formula  system  functional  remark  quadrupole coupling C_Q of ⁶⁷Zn [MHz]
InGaZnO4 (amorphous, quench rate = 3 K/ps)  Zn atom (bonded to 4 O; 3.81 Å from the defect) at an O vacancy (charge 0; the missing O was bonded to 1 In, 1 Ga and 2 Zn; nearest metals Zn at 1.4 Å, Zn at 1.7 Å, In at 2.3 Å, Ga at 2.7 Å and Ga at 3.1 Å)  HSE06 on r2SCAN geometries  such values missed their lab check; a learned potential made the glass; includes a lasting rearrangement of the glass  25.3